Hf3V2 (P3m1, no. 156) by PBEsol → formation energy from the elements 0.27 eV per atom
C3Sn (P-4m2, no. 115) by r2SCAN → formation energy from the elements 1.47 eV per atom
Sc2GeSiO7 (Cm) by PBEsol → formation energy from the elements -2.95 eV per atom
TiGe3Si2N8 (Pm, no. 6) by PBEsol → formation energy from the elements -0.68 eV per atom
Nb2Se5 (I4/mmm) by PBE (remark: doubtful: it includes the strain energy of another functional's geometry) → formation energy from the elements -0.29 eV per atom
CdHgAsCl (R3m, no. 160) by PBEsol (remark: doubtful: it includes the strain energy of another functional's geometry) → formation energy from the elements -0.23 eV per atom
LaPt2Zn (P6_3/mmc, no. 194) by PBE (remark: doubtful: it includes the strain energy of another functional's geometry) → formation energy from the elements -0.89 eV per atom
ZrTaN2 (P-6m2) by WC → formation energy from the elements -1.59 eV per atom